crystal & system & functional & remark & result \\
\hline
oxygen vacancy (V_O) close to the interface between amorphous ZrO$_{2}$ and amorphous Al$_{2}$O$_{3}$ & 0.1 Å into the amorphous Al2O3 from interface 1 & r2SCAN & one site in one model; a metastable level in HSE06; the glass itself may hold the carrier; includes a wider rearrangement of the stack; a lower structure may be missing; the same calculation in HSE06 missed its lab check & (+2/+1) charge transition level above the a-ZrO$_{2}$ VBM 3.93 eV \\
oxygen vacancy (V_O) close to the interface between amorphous ZrO$_{2}$ and amorphous SiO$_{2}$ & 4.0 Å into the amorphous ZrO2 from interface 2, at a site bonded to 3 Zr & TASK & one site in one model; the same calculation in HSE06 missed its lab check & (+1/0) charge transition level above the a-ZrO$_{2}$ VBM 3.09 eV \\